rev-vdW-DF2 run on Ge1 Mg1 O3 in P21/m finished: direction-averaged hole mass mh (harmonic mean) = 3.682 m_e
GGA-PBEsol run on Ca2 O8 Si3 in C2/m, +1% biaxial strain parallel to (001), zero out-of-plane strain finished: strong-absorption onset (α = 10 μm⁻¹) = 6.090 eV, reflectance (589 nm) = 9.164 %, refractive index at 589 nm = 1.868, optical extinction coefficient at a wavelength of 589 nm = 0.000, refractive index at 193 nm = 2.225, optical extinction coefficient at a wavelength of 193 nm = 0.190
CHGNet 0.3.0 (machine-learned potential) run on Fe1 O3 Ru1 in R3c (remark: doubtful: it relaxed to a cell whose proportions differ from the given one's by over 8%) finished: bulk modulus = 150 GPa
mTASK run on Mn1 Os1 Si2 in P21 finished: net magnetization = 0.75 μB/atom